DFT results

According to PET-MAD-S 1.6 (machine-learned potential), MgCd2STe2 (Cm) has a min. optical phonon freq. at Γ (imag. as negative) of 38.22 cm⁻¹.